compound, system, method, remark, result
surface reaction MoBr2* + H* ⟶ MoBr* + HBr* on the Mo(111) slab, -, optB88-vdW//rev-vdW-DF2, this method puts whole depositions too far uphill, ΔE_rxn (species adsorbed separately) 2.36 eV
the reaction (EtCp)* → cyclo[C(CHCH3)CHCHCHCH]* + H* on Ru(10-11), -, RPBE//rev-vdW-DF2, not checked against measurements, ΔE_rxn (species adsorbed separately) -0.52 eV
"model SiOCH: methylated a-SiO2, 2.8 Si-CH3 nm⁻², 1.4 OH nm⁻²", "reaction O-H* + Hf(MeCp)2Me2 → O-Hf(MeCp)Me2* + MeCpH (Hf(MeCp)2Me2 = dimethylbis(methylcyclopentadienyl)hafnium), slab cell with a surface area of 1.45 nm²", HSE06-D3(BJ)//r²SCAN+rVV10, not checked against measurements; one patch of a glass that a learned potential made; the slab may have a lower form, ΔE_r for forming the adsorbed products from the non-interacting reactants -1.12 eV; reaction energy from the separated reactants to the separated products -0.61 eV; desorption energy of the gaseous by-product 0.50 eV